When BeAs2 (No. 15) is calculated with r²SCAN+D3(BJ)-ATM, the calculated width of the largest electronic gap close to EF is 0.631 eV and the calculated E_gap (HOMO-LUMO) is 0.631 eV. We ran SevenNet-l3i5 (machine-learned potential) on a neutral La interstitial in NaSrLaBr6 (P3) (27-atom cell, from the pure elements) and found that its energy of formation is 0.75 eV. When Ca2LaCu (P4mm) is calculated with DFT-r2SCAN, the E_form is -0.02 eV/atom. When an Au-on-Zn substitution (Au_Zn) (site 2 of 2) in ordered Mg0.25Zn0.75Te (No. 38) (1 of 12 replaced) is calculated with DFT-r2SCAN, the energy of substitution is 1.65 eV. We ran DFT-r2SCAN on the (001) face of Cr2As (No. 129) (18.7-Å-thick slab) and found that its E_surf is 1.00 J/m². When zeta′-Au5Sn is calculated with vdW-DF2, the mean density of states in a window of roughly ±0.4 eV centred on EF is 0.352 states/eV per atom. We ran DFT-PBEsol on the (100) face of TmPd2Si2 (No. 139) (6.1-Å-thick slab) and found that its WF is 4.15 eV. We ran DFT-HSE06 on the neutral S self-interstitial (S_i) in Y8GeSe3S3 (No. 166) (supercell size: 30 atoms) and found that its mean density of states in a window of roughly ±0.4 eV centred on EF is 0.332 states/eV per atom. When Sc9SbGe6 (P-31m) (far pair) is calculated with PET-OMat-S (machine-learned potential), the pair association energy (negative favors association) is 0.517 eV. When the (110) face of KAgC2 (No. 123) (14.9-Å-thick slab) is calculated with DFT-r2SCAN, the E_surf is 0.18 J/m². When Ca2Pt3AuGe4 (No. 21) is calculated with BEEF-vdW, the mean density of states in a window of roughly ±0.4 eV centred on EF is 0.438 states/eV per atom. When the (0001) face of Co3Al4 (No. 166) (12.8-Å-thick slab) is calculated with WC, the mean density of states in a window of roughly ±0.2 eV centred on EF is 0.679 states/eV per atom.